DFT results

According to r2SCAN+rVV10, Ga₃Br₅ (Cc) has a volume of 32 Å³ per atom.